{"formula": "amorphous InGaZnO4", "case": "O atom (bonded to 2 In and 1 Ga; 2.58 Å from the defect) at an O vacancy holding one H (charge -1; as H on metal; the missing O was bonded to 1 In and 3 Zn; nearest metals In at 1.4 Å, Zn at 2.2 Å, Zn at 2.4 Å, Zn at 3.0 Å and In at 3.2 Å)", "xc": "LAK on r2SCAN geometries", "remark": "such values missed their lab check; a learned potential made the glass; metals trap two of the electrons, and in HSE06 such forms are almost never as stable as charge +1; includes a lasting rearrangement of the glass", "oxygen-17 quadrupolar coupling C_Q [MHz]": 3.32}